Simulation summary

MS-PBEl predicts that a 2D sheet of PdSeO3 has a theoretical widest gap near the Fermi level of 0.745 eV and a theoretical gap between filled and empty levels of 0.745 eV.